crystal	space group	case	functional	result
Nb2NiRu	Pmma	4 + 4 superlattice	GGA-PBEsol	E_form -0.2 eV per atom
AgMgAs	P4/nmm, No. 129	-	DFT-LDA	computed E_g 0.0 eV